Simulation summary

According to HSE06, fluorine at an interstitial site (F_i) in monoclinic hafnia (net spin 2 μB at charge +1 and 1 μB at charge 0, in a metastable form at charge +1) (remark: the same atoms are lower as another defect; such values missed their lab check) has a ħω_eff, charge state q = +1, along the +1/0 configuration coordinate of 24 meV, an E_rel (q = 0, from the q = +1 geometry) of 1.23 eV, a Huang-Rhys parameter for charge state 0, from the relaxed geometry of charge state +1 of 38, a ħω_eff, charge state q = 0, along the +1/0 configuration coordinate of 27 meV and a free-to-bound emission linewidth at 0 K (electron capture in charge state +1) of 0.53 eV.